Compound  Symmetry  Case  Method  Remark  Result
a-Al2O3/a-InGa3Zn2O8 stack  -  Ga atom (bonded to 5 O at 1.85 to 2.29 Å; bonded to the added O; 1.4 Å into the amorphous InGa3Zn2O8 from the interface) at interstitial O (charge -2; 0.8 Å into the amorphous InGa3Zn2O8 from the interface) in a stack  r2SCAN ΔSCF on HSE06 geometries  atoms' shifts narrowly missed their lab check; one small model of the interface; includes a wider rearrangement of the stack; atoms move off their sites  EB − ⟨EB⟩ for Ga 2p (average taken inside the amorphous InGa3Zn2O8 without the defect) -0.62 eV
transition state of the aqueous hydrolytic cleavage of Sc-O in Sc(OH)2(H2O)-OSc(OH)2(H2O) (Sc2O3 model cluster)  -  3 further explicit waters, in pure water, hydrolysis; at this point: Sc-O breaks  B3LYP-D4/C-PCM  -  interatomic distance r(Sc-O) for the bond to the departing group 3.119 Å; magnitude of the unstable-mode frequency 52 cm^-1
zinc-blende BN  -  S_{N}-H_{i} complex, charge +1, spin 1/2, about Cs symmetry, nucleus: B with 3 N at 1.52 to 1.54 Å and 1 S at 1.78 Å, 2.57 Å from the atom with the most spin  HSE  this charge is never the stable one  e²qQ/h for ¹¹B 0.95 MHz; asymmetry parameter η 0.31; Voronoi spin population of the atom 0.031 electrons; integrated s spin density inside the atomic PAW sphere 0.004 electrons; PAW-sphere p spin population of the atom 0.010 electrons
Q³ α-cristobalite SiO2(101) surface (4.9 SiOH nm⁻²)  -  band of the antisymmetric Si-O stretch of O bonded to two Si (one mode per cell) at the reacting site before the step O-SiMe3* + AlCl3 → O-AlCl2* + SiMe3Cl (earlier: SiMe3(NMe2) binds at O-H and loses NMe2 as HNMe2), 1.6 nm² per periodic cell  rev-vdW-DF2  such values missed their lab check in r2SCAN+rVV10  ν̃_harm 1043 cm^-1
AsGa  F-43m  substitutional Ni on the Ga site at the As-core 30° Shockley partial, Burgers vector 1/6⟨112⟩, line along ⟨110⟩, glide plane (111), core structure: glide set, with its core atoms paired along the line, one defect per 16.0 Å of line  r²SCAN  this method missed its lab check in Si  segregation energy to the dislocation for charge state 0, sign chosen so that positive means attraction 0.50 eV
the reaction Al(CH3)I* → Al(CH3)* + I* on Al/Cu-terminated η2-CuAl(001) (axes b < c < a)  -  -  RPBE//rev-vdW-DF2  the saddle has no imaginary mode on a rigid slab  Ea from the adsorbed reactant 0.24 eV
GdScO3 in its perovskite form  -  biaxially strained (110) film, ε = -2%, Pnma structure  r2SCAN+rVV10  not checked against measurements; 4f levels left out  O contribution to the valence band maximum 0.95; CBM Sc fraction 0.80; CBM Gd fraction 0.12; CBM O fraction 0.09
bixbyite In2O3  -  P_{O} defect, charge +2, spin 1/2, about C1 symmetry, nucleus: P with 1 O at 1.61 Å and 3 In at 2.36 to 2.74 Å, part of the defect and with the most spin  HSE  this charge is never the stable one; the isotropic part lacks core polarization  weakest principal phosphorus-31 hyperfine coupling -129 MHz; ³¹P A-tensor principal component of second-largest magnitude -146 MHz; largest-magnitude principal value of the ³¹P hyperfine tensor 535 MHz
dissociation of adsorbed (CH3)3CNH2 into adsorbed CH3C(CH2)(CH3)NH2 and H on O-precovered Ru(0001) (9.8 O atoms per nm²)  -  slab cell with a surface area of 1.02 nm²  r2SCAN+rVV10//rev-vdW-DF2  the same calculation in rev-vdW-DF2 missed its lab check on clean surfaces' barriers; any barrier to entering the layer is left out  TS energy vs. gas-phase reactant -1.16 eV
amorphous GeSe2 network  -  one H2O molecule, bottleneck of one cell, d(center–nearest atom) = 2.47 Å in the unperturbed host, guest–host d_min = 2.38 Å for H···Se  r2SCAN+rVV10  a learned potential made the glass; bonds of the glass change; a lower path may be missing; the top is approximate, as no saddle converged  hopping distance for the barrier crossing 4.6 Å; net displacement of the most displaced host atom in the barrier-crossing event 1.5 Å; energy barrier for that single jump from its higher-energy side at coarser settings 0.21 eV; Em of that single hop from its lower-energy site (coarser settings) 0.56 eV
monoclinic HfO2  P21/c  S on O's site next to Ti on Hf's site, charge +4, at a 3-fold site of O, C1 symmetry, local vibrational mode: the highest of 2, mainly a stretch of O-S  r²SCAN  its lab check passed, but had no case like this  Δω_harm (³²S → ³⁴S, defect S atom) -7.6 cm^-1; ¹⁶O → ¹⁸O isotope shift of the harmonic frequency for an O atom 1.56 Å from the defect S atom -34.3 cm^-1
clean rutile-type GeO2(110)  -  etch step *OH + *OH → *O + H2O(g) (H2O forming from OH and a neighbouring OH; once the site has reacted with 2 HF), A_cell = 1.07 nm²  transition-state theory on rev-vdW-DF2//r2SCAN+rVV10  not checked against measurements; sensitive to the slab's thickness; the initial surface may have a lower form; the products lie above the transition state  barrier-crossing rate constant at 25 °C, expressed as log10(k/s⁻¹) -18.7; barrier-crossing rate constant at 250 °C, expressed as log10(k/s⁻¹) -4.9; barrier-crossing rate constant at 600 °C, expressed as log10(k/s⁻¹) 2.5